[RPBE//r2SCAN+rVV10] a-SiO2 slab carrying 1.4 free OH per nm² of surface, etch step (*O)2SiF2 + HF(g) + HF(g) → (*O)SiF3 + *OH + HF(g) (HF breaking the Si-O back bond, with a second HF as the proton's relay; once the site has reacted with 1 HF), at the Si that starts bonded to F at 1.58, F at 1.58, O at 1.59 and O at 1.60 Å, whose 1.60 Å bond breaks, 1.45 nm² cell (remark: r2SCAN+rVV10 missed its lab check on barriers; a lower adsorbed state, with the proton already passed, may exist; one patch of a glass that a learned potential made; one site of one small amorphous model; the surface is metastable, as it has a lower form): activation energy from the adsorbed state = 0.84 eV
[RPBE//r2SCAN+rVV10] (2×1)-reconstructed Si(100) carrying one H on every dimer atom, etch step (*Ge)2(*SiH)SiF + HF(g) + H2O(g) → (*Ge)2SiF2 + *SiH2 + H2O(g) (HF breaking the Si-Si dimer bond, with H2O as the proton's relay; Ge in place of two of the site's Si neighbours), 1.18 nm² cell (remark: r2SCAN+rVV10 missed its lab check on barriers): activation energy from the adsorbed state = 1.45 eV, TS energy relative to separated reactants = 1.15 eV, reverse barrier from the adsorbed products = 2.05 eV